First-principles data

crystal  case  functional  remark  I–Si(surf) bond length [Å]  height z (z = 0 at the top heavy atom of the adsorbate-free surface) [Å]
clean (010) face of orthorhombic NiSi (Pnma, shortest axis b)  I atom (bonded to Si of the surface) of reacted SiH2I2 (split into SiH2 (on Ni and Si), I (on Ni) and I (on Si)), adsorbate coverage of 0.89 per nm²  r2SCAN+rVV10  the thin slab distorts; the surface is metastable, as it has a lower form; other products may be lower  2.55  2.3